Computed values

Formula & Space group & Case & Functional & Remark & Hafnium-177 hyperfine interaction tensor eigenvalue closest to zero [MHz] & Hafnium-177 hyperfine interaction tensor eigenvalue with the middle absolute value [MHz] & Largest-magnitude principal value of the ¹⁷⁷Hf hyperfine tensor [MHz] \\
\hline
ordered Hf0.5Zr0.5O2 & Pc, No. 7 & Al-H pair (Al_{Zr}–H_{i}), polar orthorhombic phase, Hf and Zr in alternate (001) planes, charge -1, spin 1/2, about C1 symmetry, nucleus: Hf with 7 O at 2.06 to 2.24 Å, 3.45 Å from the atom with the most spin & HSE06 & hardly checked against measurements for such a metal; this charge is never the stable one; the isotropic part lacks core polarization & 27.5 & 29.5 & 29.9 \\